We ran r²SCAN+U+rVV10 on VCl4 (P-1) and found that its elastic constant (C45) is 0.2 GPa, its elastic constant (C46) is -0.1 GPa and its elastic constant (C56) is 0.9 GPa.
When Zr2Ir2BiAs (#6) is calculated with r²SCAN shifted to the HSE06 gap+SOC, the refractive index at 589 nm (nearly perpendicular to the bc plane) is 4.64, the refractive index at 589 nm (along b) is 4.68 and the refractive index at 589 nm (at 5° from c) is 4.69.
We ran r²SCAN on Sr4CuTi3O12 (Im-3m) and found that its unscreened plasma energy of free electrons is 1.91 eV, its sunlight absorbed by an opaque piece is 80 %, its daylight through a 10 nm film is 79 % and its mean interband ε2 from 800 to 2500 nm is 5.0.
We ran r²SCAN on AgPd2O3 (P-3m1) and found that its shear modulus is 29.9 GPa, its Young's modulus is 81.0 GPa, its Poisson ratio is 0.35, its density is 7.66 g/cm³, its hydrostatic bulk modulus is 88.5 GPa and its universal anisotropy index is 2.4.
When ordered Ag3Ga0.25Al0.75 (#123) is calculated with r²SCAN, the unscreened plasma energy of free electrons is 7.87 eV, the least unscreened plasma energy over polarisations is 7.78 eV, the plasmonic quality −ε1/ε2 at 633 nm is 1.8, the sunlight absorbed by an opaque piece is 18 %, the daylight through a 10 nm film is 37 % and the width of hyperbolic range is 0.00 eV.
We ran r²SCAN on Mg7Ga3 (#12) and found that its states at the Fermi level is 0.35 per eV per atom.
We ran r²SCAN+SOC on Cu2(CH4N2S)(CN)2 (#4) and found that its valence spin splitting is 11 meV and its conduction spin splitting is 0.00 meV.
When CaPd6Sn4 (#187) is calculated with r²SCAN, the states at Fermi level with spin-orbit coupling is 0.30 per eV per atom.
When LaZrRh2 (P4/mmm) is calculated with r²SCAN, the electrons per atom (filled shells, Rh 4d) is 8.3 and the band centre from the Fermi level (filled shells, Rh 4d) is -2.71 eV.
We ran r²SCAN on Mg5Au4Ga4 (#87) and found that its elastic constant (C16) is -14.6 GPa.
When ZrMnB4 (#55) is calculated with r²SCAN, the quadrupole coupling size (Mn) is 28.6 MHz and the highest NQR line (Mn) is 8.30 MHz.
When MgNiP2O7 (#2) is calculated with r²SCAN+U, the magnetic moment is 0.0 μB per atom.
When SrIrPdGaSn (P4/nmm) is calculated with r²SCAN, the field gradient Vzz (Sr) is 2.76 ×10²¹ V/m², the field gradient's asymmetry (Sr) is 0.00, the quadrupole coupling size (Sr) is 20.4 MHz, the highest NQR line (Sr) is 3.39 MHz, the field gradient Vzz (Pd) is 8.20 ×10²¹ V/m² and the field gradient's asymmetry (Pd) is 0.00.
We ran r²SCAN on Rh3Zn5 (#65) (remark: metallic, and in good metals electrons carry most of the heat) and found that its bulk over shear modulus is 3.64, its longitudinal sound speed is 4.83 km/s, its transverse sound speed is 2.17 km/s, its mean sound speed is 2.44 km/s, its Debye temperature is 306 K and its minimum lattice thermal conductivity is 0.90 W/(m K).
We ran r²SCAN on HfNiGa (#190) and found that its resistivity times mean free path along worst axis is 143 ×10⁻¹⁶ Ω m².
We ran r²SCAN on La3Cu4Ge4 (#71) and found that its plasma frequency is 3.06 eV, its rms Fermi velocity is 4.41 ×10⁵ m/s, its resistivity times mean free path is 25.0 ×10⁻¹⁶ Ω m², its lowest plasma frequency is 2.38 eV, its highest plasma frequency is 3.38 eV and its resistivity times mean free path along best axis is 20.3 ×10⁻¹⁶ Ω m².
We ran r²SCAN on Rh4Ir5 (#139) and found that its reflectance (450 nm) is 77 %, its reflectance (550 nm) is 79 %, its reflectance (633 nm) is 78 % and its reflectance (650 nm) is 78 %.
When Pd2AuZn3 (#123) is calculated with r²SCAN, the unscreened plasma energy of free electrons is 7.29 eV, the least unscreened plasma energy over polarisations is 6.91 eV, the plasmonic quality −ε1/ε2 at 633 nm is 2.3, the sunlight absorbed by an opaque piece is 23 %, the daylight through a 10 nm film is 49 % and the width of hyperbolic range is 0.00 eV.
We ran r²SCAN+U on NiFeO3 (R3) and found that its electron effective mass is 3.50 electron masses.
When LaRhCN (#129) is calculated with r²SCAN, the reflectance (450 nm) is 41 %, the reflectance (550 nm) is 34 %, the reflectance (633 nm) is 32 % and the reflectance (650 nm) is 33 %.
We ran r²SCAN on Hf4Bi3 (#220) and found that its bulk modulus is 99 GPa.
We ran r²SCAN on CaIrO3 (R-3c) and found that its permittivity at 633 nm (ε1) is 8.1 and its permittivity at 633 nm (ε2) is 2.4.
When Y4CuAg2Al (#166) is calculated with r²SCAN, the interband ε2 (3 eV) is 10 and the interband ε2 (5 eV) is 5.1.
We ran r²SCAN on Ca2YZn3 (P4/mmm) and found that its formation energy is -0.3 eV per atom.